At the r²SCAN level, the Ti-Pd-In compound Ti4PdIn (P4/mmm) shows a Ti–Pd nearest-neighbor distance of 2.74 angstrom, a nearest-neighbour Ti–Ti distance of 2.80 angstrom and a Ti–In nearest-neighbor distance of 2.95 angstrom. According to r²SCAN+rVV10, La3PSe2 (P-3m1) has a La–P nearest-neighbor distance of 2.97 angstrom and a La–Se nearest-neighbor distance of 3.04 angstrom. According to r²SCAN, platinum gold fluoride (PtAuF6) (C2/c) has a Pt–F nearest-neighbor distance of 1.93 angstrom and an Au–F nearest-neighbor distance of 2.14 angstrom. According to r²SCAN, F1 Na3 O9 Si3 Sn1 (C2/m) has a Si–O nearest-neighbor distance of 1.61 angstrom, a Sn–O nearest-neighbor distance of 2.05 angstrom and a Na–F nearest-neighbor distance of 2.13 angstrom. According to r²SCAN, palladium silicide (Pd4Si) (Fdd2) has a Pd–Si nearest-neighbor distance of 2.32 angstrom. According to r²SCAN+rVV10, C8H10N4OS2 (P21) has a H–N nearest-neighbor distance of 1.02 angstrom, a C–H nearest-neighbor distance of 1.08 angstrom, a C–O nearest-neighbor distance of 1.23 angstrom, a C–N nearest-neighbor distance of 1.33 angstrom and a C–S nearest-neighbor distance of 1.65 angstrom. According to r²SCAN, the V-Mn-Ga compound VMnGa (I4mm) has a V–Mn nearest-neighbor distance of 2.63 angstrom and a Mn–Ga nearest-neighbor distance of 2.66 angstrom. At the r²SCAN level, the Ca-Cu-Ga compound CaCu2Ga2 (P4/nmm) shows a Cu–Ga nearest-neighbor distance of 2.43 angstrom and a Ca–Cu nearest-neighbor distance of 3.16 angstrom. At the r²SCAN+U+rVV10 level, Tl3TiCl6 (P21/c) shows a Ti–Cl nearest-neighbor distance of 2.41 angstrom and a Tl–Cl nearest-neighbor distance of 3.07 angstrom. At the r²SCAN level, the Mn-Co-Al compound MnCo3Al2 (P4/mmm) shows a Co–Al nearest-neighbor distance of 2.44 angstrom and a Mn–Co nearest-neighbor distance of 2.47 angstrom. According to r²SCAN, the Au-Zn-In compound Au6ZnIn (P4/mmm) has a nearest-neighbour Au–Au distance of 2.86 angstrom, an Au–Zn nearest-neighbor distance of 2.86 angstrom and an Au–In nearest-neighbor distance of 2.91 angstrom. According to r²SCAN, Ba4PtAs (I4/mcm) has a Ba–Pt nearest-neighbor distance of 3.10 angstrom and a Ba–As nearest-neighbor distance of 3.41 angstrom. According to r²SCAN, the La-Ru-Pd compound La6Ru2Pd (C2/m) has a La–Ru nearest-neighbor distance of 2.61 angstrom and a La–Pd nearest-neighbor distance of 2.94 angstrom. At the r²SCAN+U level, Cr1 O24 P6 W3 (P1) shows a P–O nearest-neighbor distance of 1.49 angstrom, a W–O nearest-neighbor distance of 1.88 angstrom and a Cr–O nearest-neighbor distance of 1.96 angstrom. At the r²SCAN level, iron aluminum silicide (Fe3Al3Si2) (P-1) shows a Fe–Si nearest-neighbor distance of 2.25 angstrom and a Fe–Al nearest-neighbor distance of 2.40 angstrom. At the r²SCAN level, the Sr-Ag-Au compound Sr3Ag2Au9 (Immm) shows a nearest-neighbour Au–Au distance of 2.72 angstrom, an Ag–Au nearest-neighbor distance of 2.86 angstrom and a Sr–Au nearest-neighbor distance of 3.24 angstrom. At the r²SCAN level, indium sulfide (In3S4) (Fd-3m) shows an In–S nearest-neighbor distance of 2.55 angstrom. At the r²SCAN level, nickel gallium silicide (Ni5GaSi) (P4/mmm) shows a Ni–Si nearest-neighbor distance of 2.26 angstrom, a Ni–Ga nearest-neighbor distance of 2.50 angstrom and a nearest-neighbour Ni–Ni distance of 2.50 angstrom. According to r²SCAN, S1 Se1 Y1 (Immm) has a nearest-neighbour Se–Se distance of 2.39 angstrom and an Y–S nearest-neighbor distance of 2.67 angstrom. At the r²SCAN+U level, Ba1 Cr1 O8 P2 (P-3) shows a P–O nearest-neighbor distance of 1.52 angstrom, a Cr–O nearest-neighbor distance of 1.90 angstrom and a Ba–O nearest-neighbor distance of 2.87 angstrom. According to r²SCAN+rVV10, C9H11MnN9O2 (C2/c) has an O–H nearest-neighbor distance of 0.99 angstrom, a C–H nearest-neighbor distance of 1.08 angstrom, a nearest-neighbour N–N distance of 1.15 angstrom, a C–N nearest-neighbor distance of 1.29 angstrom and a Mn–N nearest-neighbor distance of 2.28 angstrom. At the r²SCAN level, the Fe-Rh-Au compound FeRhAu (Cmcm) shows a Fe–Rh nearest-neighbor distance of 2.54 angstrom and a Fe–Au nearest-neighbor distance of 2.69 angstrom. According to r²SCAN, the Y-Cu-Zn compound Y4Cu5Zn3 (Pm) has a nearest-neighbour Cu–Cu distance of 2.50 angstrom, a Cu–Zn nearest-neighbor distance of 2.50 angstrom and an Y–Cu nearest-neighbor distance of 2.88 angstrom. According to r²SCAN+U, strontium bismuth iron oxide (Sr3BiFe2O9) (P-3m1) has a Fe–O nearest-neighbor distance of 1.95 angstrom, a Bi–O nearest-neighbor distance of 2.07 angstrom and a Sr–O nearest-neighbor distance of 2.73 angstrom.